First-principles data

AlCu2Mg2 (Immm) by GGA-PBEsol => bulk modulus 78 GPa
PtNiMnSc (F-43m) by WC => density of states within about 0.2 eV of the Fermi level 0.669 states/eV per atom, mean Fermi velocity 4.766 10⁵ m/s, spin polarisation near the Fermi level -18.75 %, largest spin moment on one atom 3.833 μB
IrFe3Sc2 (R-3m) by PBEsol+SOC => magnetic moment 0.78 μB per atom
LiTaOsSi (F-43m) by PET-OMat-S+D3(BJ) (machine-learned potential) (remark: without LO-TO splitting) => highest zone-center phonon 465 cm⁻¹
ordered Na1.5Li0.5Se (P-4m2) by SevenNet-l3i5+D3(BJ) (machine-learned potential) => bulk modulus 28 GPa
SnZn2CdSr (Imm2) by GGA-PBEsol => formation energy -0.29 eV per atom
ordered Sc0.8Ga0.2N (R-3m) by r2SCAN meta-GGA => lowest optical phonon at the zone centre (negative if imaginary) 98.82 cm⁻¹, lattice thermal conductivity across the c axis at 300 K 12.31 W/(m K)
ScYCS (P-6m2) by GGA-PBEsol => lowest optical phonon at the zone centre (negative if imaginary) 82.93 cm⁻¹
Ga3B2NP4 (R3m) by PET-MAD-S 1.6 (machine-learned potential) => formation energy -0.27 eV per atom
KLiBeTe2 (P3m1) by HSE06 hybrid DFT => theoretical smallest direct gap 2.382 eV, hole mass (harmonic mean over directions) 0.484 m_e, shear modulus (Hill average) 14.87 GPa, Young's modulus (Hill average) 37.87 GPa, elastic constant C11 49.03 GPa, elastic constant C12 23.83 GPa
Au3Pt (C2/m), biaxially strained by -2.4% in the (001) plane by GGA-PBEsol => lowest optical phonon at the zone centre (negative if imaginary) 69.72 cm⁻¹
GeO2 (Pbca) by GGA-PBEsol => theoretical smallest direct gap 2.007 eV; vs measured: GeO2 (rutile, P42/mnm): band gap 4.68 eV